Simulation summary

| formula | symmetry | theory | theoretical band-gap energy [eV] |
|---|---|---|---|
| Ca$_{2}$AuSn | P4/mmm, no. 123 | HISS | 0.00 |